ZrMnZn4 (F-43m), neutral Mn vacancy defect (v_Mn), 24 atoms per supercell by r²SCAN+rVV10 (remark: doubtful) -> total spin moment ms of the cell 4.55 Bohr magnetons
TaV2Mn3 (P4/mmm), neutral B interstitial, 24-atom cell, from the pure elements by MACE-MPA-0 (machine-learned potential) -> E_f 1.41 eV